Compound; Case; Method; Result
gaseous Ir(NO); name: nitrosyliridium; ωB97M-V//ωB97X-D3(BJ); "Ir 6s character of the excess-electron orbital in the relaxed anion 39 %; Ir 5d character of the excess-electron orbital in the relaxed anion 18 %; N 2s character of the excess-electron orbital in the relaxed anion 9 %; N 2p character of the excess-electron orbital in the relaxed anion 6 %; O 2p character of the excess-electron orbital in the relaxed anion 4 %; portion of the geometry-optimised anion's extra-electron orbital falling outside the shells occupied in the free atoms 24 %"
gaseous Ir(cod); name: (1,5-cyclooctadiene)iridium; ωB97M-V//ωB97X-D3(BJ); "Ir 6s character of the excess-electron orbital in the relaxed anion 52 %; C 2p character of the excess-electron orbital in the relaxed anion 7 %; C 2s character of the excess-electron orbital in the relaxed anion 4 %; portion of the geometry-optimised anion's extra-electron orbital falling outside the shells occupied in the free atoms 35 %; √⟨r²⟩ of the excess-electron orbital at the anion's equilibrium structure 2.6 Å"
gaseous IrF(CO); name: carbonylfluoroiridium; ωB97M-V//ωB97X-D3(BJ); "Ir 6s character of the excess-electron orbital in the relaxed anion 53 %; Ir 5d character of the excess-electron orbital in the relaxed anion 43 %; √⟨r²⟩ of the excess-electron orbital at the anion's equilibrium structure 1.6 Å"